Computed values

formula & method & result \\
\hline
Fm-3m ZrN(100) on I41/amd Mg2NF(001) & r²SCAN+rVV10 & shortest film–substrate distance 2.20 Å; interfacial dipole shift 0.35 eV \\
cubic TaN(100) on a Tl$_{2}$BeF$_{4}$(001) substrate & r²SCAN+rVV10 & shortest film–substrate distance 2.13 Å; interfacial dipole shift 0.09 eV \\
MoSi$_{2}$(001) on a Te$_{2}$SO$_{7}$(010) substrate & r²SCAN+rVV10 & shortest film–substrate distance 1.79 Å; interfacial dipole shift -0.11 eV \\
P3121 BiPO4(10-10) on I-42d CuAlS2(101) & r²SCAN+rVV10 & shortest film–substrate distance 1.75 Å \\